Calculated properties

half-Heusler TiIrAs (space group F-43m), at 8 GPa / DFT (r2SCAN) / frequency of the lowest Γ-point optical mode (negative values denote imaginary frequencies) 217.3 cm-1